{"compound": "orthorhombic YF3", "space_group": "Pnma", "system": "interstitial Y", "method": "HSE06 hybrid DFT", "ε(3+/2+) − Ev [eV]": 7.01, "Ec − ε(3+/2+) [eV]": 3.24, "ε(2+/+) − Ev [eV]": 7.74, "Ec − ε(2+/+) [eV]": 2.50, "ε(+/0) − Ev [eV]": 8.25, "Ec − ε(+/0) [eV]": 2.00}